Simulation summary

We ran r2SCAN ΔSCF on r2SCAN+rVV10 geometries on a C atom (bonded to 3 H and O; one of 4 alike) of intact adsorbed Hf(OMe)4 on α-cristobalite SiO2(101) with 4.9 single silanols per nm² (coverage 0.61 per nm²) (remark: its lab check passed, but had no case like this) and found that its core-level C 1s binding energy (from the vacuum level of the adsorbate-free surface, calibrated to one measured line) is 291.40 eV.